Compound & Symmetry & Theory & Result \\
\hline
MnF3 & C2/c & r2SCAN+U & energy above competing phases -77 meV/atom \\
KCrCl2 & I4/mcm & r2SCAN+U & energy above competing phases 269 meV/atom \\
ScMg5Cu3 & C222 & r2SCAN & energy above competing phases 28 meV/atom; states at Fermi level 0.45 per eV per atom \\
Na2CdCl4 & Imma & r2SCAN & energy above competing phases 22 meV/atom \\
HfONH & Pnma & r2SCAN+D4 & energy above competing phases 33 meV/atom \\
Tl2CdF4 & C2/m & r2SCAN & energy above competing phases 29 meV/atom \\
Rb2NiAs2 & Cmcm & r2SCAN & energy above competing phases 19 meV/atom \\
Li3NiCoO5 & P-1 & r2SCAN+U & energy above competing phases 40 meV/atom \\
Zn4MnN4F & I-4 & r2SCAN+rVV10 & energy above competing phases -5 meV/atom \\
NaTbO2 & C2 & r2SCAN & energy above competing phases 15 meV/atom \\
CsNaZrF6 & Cmc2_1 & r2SCAN & energy above competing phases 17 meV/atom \\
TlAgS & Pnma & optB86b-vdW & energy above competing phases 8 meV/atom \\
Li2InAlS4 & I-4 & r2SCAN+rVV10 & energy above competing phases 1 meV/atom \\
Sc2SeS2 & Immm & r2SCAN+rVV10 & energy above competing phases 16 meV/atom \\
YIrSn & P-62m & r2SCAN+rVV10 & energy above competing phases -78 meV/atom; states at Fermi level 0.64 per eV per atom \\
β-AgVO3 & Cm & r2SCAN & energy above competing phases -11 meV/atom \\
CaHgO2 & R-3m & r2SCAN+rVV10 & energy above competing phases -90 meV/atom \\
BaCa(CO3)2 & R3 & HSE06 & energy above competing phases 11 meV/atom \\
GaPO4 & C2 & r2SCAN & energy above competing phases 29 meV/atom \\
Lu6VSb2 & P-62m & r2SCAN & energy above competing phases -8 meV/atom; states at Fermi level 0.42 per eV per atom \\
MgNi2TeO6 & R3 & r2SCAN+U & energy above competing phases 13 meV/atom \\
MgMo2O7 & R-3 & r2SCAN & energy above competing phases 15 meV/atom \\
NaLiSr2F6 & P2_1/c & r2SCAN & energy above competing phases 55 meV/atom \\
Mn2MoO5 & I41/amd & r2SCAN+U & energy above competing phases 110 meV/atom \\
NbXeBr5 & P-1 & r2SCAN+rVV10 & energy above competing phases 13 meV/atom; cohesive energy 2.90 eV/atom \\
MnMo2O4 & R-3m & r2SCAN+U & energy above competing phases -40 meV/atom \\
Li7Ag5S6 & P1 & r2SCAN+rVV10 & energy above competing phases 18 meV/atom \\
MnGaSb2O6 & P-1 & r2SCAN+rVV10 & energy above competing phases 38 meV/atom \\
Sr4Fe4O11 & C2/m & r2SCAN+U & energy above competing phases 23 meV/atom \\
NHCl4 & P-1 & r2SCAN+D4 & energy above competing phases 309 meV/atom \\
ZnAl3ZrN5 & R3m & r2SCAN & energy above competing phases 28 meV/atom \\
GeRuO4 & I41md & r2SCAN & energy above competing phases 5 meV/atom \\